Simulation summary

At the harmonic transition-state theory on r2SCAN+rVV10//rev-vdW-DF2 level, the reaction HCOOH* → HCO* + OH* on Ru(0001) precovered with 1.3 (EtCp) per nm² (1.59 nm² cell) (remark: the same calculation in rev-vdW-DF2 missed its lab check on clean surfaces' barriers; an adsorbed state may be short-lived) shows a log10 of the backward rate constant in s⁻¹ (300 °C, per site at unit coverages) of 4.0.
At the transition-state theory on rev-vdW-DF2//r2SCAN+rVV10 level, the reaction SiH2Cl2(g) → SiH2Cl* + Cl* (dissociative adsorption; SiH2Cl goes to the Ge atom and Cl to the Si atom) at the two atoms of one dimer (bare Si and bare Ge) on 2×1-reconstructed Si(001), otherwise H-terminated (2.36 nm² cell) (remark: r2SCAN+rVV10 missed its lab check on barriers) shows a log10 of the rate constant of crossing the barrier in s⁻¹ (from the adsorbed state, 800 °C) of 10.9 and a log10 of the rate constant of crossing the barrier in s⁻¹ (from the adsorbed state, 1000 °C) of 11.1.
According to RPBE, the fcc Au Σ13(320)[001] STGB (remark: the same calculation in r2SCAN missed its lab check) has a grain boundary energy of 0.313 J/m².
According to HSE06 hybrid DFT, an O vacancy with added N near the interface of amorphous HfO2 on amorphous In2O3 (6.5 Å into the amorphous In2O3 from interface 1) (remark: one site in one model; a lower structure may be missing; includes a wider rearrangement of the stack; not checked against measurements) has a passivation reaction energy (negative if exothermic) exchanging atoms with N2 molecules (Fermi level at mid-gap of amorphous In2O3) of -1.79 eV and a passivation reaction energy (negative if exothermic) from NH3, releasing 3/2 H2 (Fermi level at mid-gap of amorphous In2O3) of -0.67 eV.